Simulation summary

Crystal, Symmetry, Case, Method, Remark, Result
tetragonal Co4Ni5, I4/mmm, "(001) facet, 3.5 Å film", HSE06 hybrid DFT, "doubtful: the run may have ended in a false, metastable or unconverged electronic or spin state", density of states within about 0.2 eV of the Fermi energy 0.259 states/eV per atom; spin polarisation in the vicinity of the Fermi level 27.04 %; maximum atom-resolved spin moment 2.263 μB
tetragonal Co3Pd, P4/mmm, "neutral cobalt on the palladium site, 32-atom cell", DFT (PBEsol), -, density of states within about 0.4 eV of the Fermi energy 1.103 states/eV per atom; spin polarisation in the vicinity of the Fermi level -66.16 %; total magnetic moment per cell 44.96 μB; maximum atom-resolved spin moment 1.798 μB
Nb2Ni6Ta5, -, "film with its surfaces parallel to the (10-11) planes, about 8 Å thick (on the ordered crystal's own axes), with Ti for the outermost Nb", DFT (PBEsol), -, density of states within about 0.2 eV of the Fermi energy 1.226 states/eV per atom; spin polarisation in the vicinity of the Fermi level 0.85 %; maximum atom-resolved spin moment 0.376 μB
hexagonal HfInIr, P-62m, "neutral iridium on the indium site, 27-atom cell", HSE06 hybrid DFT, -, density of states within about 0.4 eV of the Fermi energy 0.371 states/eV per atom
MgAg2SnSe4, I-4, "Hg substituting for Ag (site 2 of 2), 1 in 8", HSE06 hybrid DFT, doubtful: it includes the strain energy of another functional's geometry, energy of substitution 0.9 eV
Cs2NaTiF6, Fm-3m, -, DFT-LDA, -, calculated Eg 0.0 eV
rhombohedral F6KOs, R-3, "(11-20) facet, 3.8 Å film", optPBE-vdW, -, ionization energy 7.3 eV
CHf2Se MAX phase, -, "(11-20) facet, 6.8 Å film", r2SCAN meta-GGA, -, mean nearest-neighbor separation 2.338 Å; slab thickness d between the centres of the outermost atoms 5.915 Å; smallest interatomic separation 2.198 Å
hexagonal CaP4Ru6, P-6m2, "neutral ruthenium vacancy (11-fold site), 33-atom cell", r2SCAN meta-GGA, -, average nearest-neighbor outward relaxation at the defect site -0.041 Å; maximum host-atom displacement Δr_max 0.154 Å
alpha-N4Si3, P31c, "gold incorporated on the silicon sublattice (site 2 of 2), 1 in 12", r2SCAN+D3(BJ)-ATM, -, total magnetic moment per cell 1 μB; maximum atom-resolved spin moment 0.441 μB
orthorhombic GaIn5P2Sb4, Pmm2, "neutral gallium self-interstitial, 24-atom cell", HSE06 hybrid DFT, -, calculated width of the largest electronic gap close to EF 0.242 eV; calculated HOMO-LUMO gap 0.000 eV
PdPtSeTe3, -, atomically thin sheet, BEEF-vdW, -, density of states within about 0.4 eV of the Fermi energy 0.501 states/eV per atom
cubic AuMgPdY, F-43m, "(110) facet, 9.6 Å film", r2SCAN meta-GGA, -, mean nearest-neighbor separation 2.804 Å; slab thickness d between the centres of the outermost atoms 7.524 Å; smallest interatomic separation 2.775 Å
tetragonal Al2Ni2Sc, P4/nmm, -, optB86b-vdW, -, density of states within about 0.4 eV of the Fermi energy 0.686 states/eV per atom
tetragonal AlCaMgPt2, I-4m2, -, v2-sregTM, -, density of states within about 0.2 eV of the Fermi energy 0.405 states/eV per atom
hexagonal BaCu2Pt3, P6/mmm, -, DFT (PBEsol), -, density of states within about 0.4 eV of the Fermi energy 0.515 states/eV per atom